Calculated properties

Within r2SCAN meta-GGA, tetragonal NbWMn6 in P4/mmm is found to have a net spin moment of 0.37 μB/atom. trigonal LiTi2Co2Rh4Sn3 in P-3m1 was studied in r2SCAN meta-GGA, where its mass density equals 9.24 g/cc, its energy relative to competing phases equals 12 meV/atom, its cohesion energy equals 4.91 eV per atom and its DOS(E_F) equals 0.23 per eV per atom. Within r²SCAN+rVV10, trigonal NiCoMnMo4B7N7SeS7Cl6 in P3 (remark: the magnetic order is undecided) is found to have a net spin moment of 0.00 μB/atom. cubic Nb12Mn3Fe in Fm-3 was studied in GGA-PBEsol, where its net spin moment equals 0.00 μB/atom. triclinic Co3F10 in P1 was studied in r²SCAN+U, where its atomic volume equals 12.0 A^3/atom. Within r²SCAN+U+rVV10, orthorhombic ZrSnGeO6 in Pca2_1 is found to have an enthalpy of formation of -2.55 eV per atom. A (1 0 0) slab of cubic PbTiO3 was studied in r2SCAN meta-GGA, where its valence band maximum below the vacuum level equals 5.62 eV. In the lab, PbTiO3 (P4mm) shows an ionisation energy of 6.9 eV (valence band maximum relative to vacuum). A (0 4 1) slab of orthorhombic W2AlB2 in Cmmm was studied in GGA-PBEsol, where its E_vac − E_F equals 4.75 eV.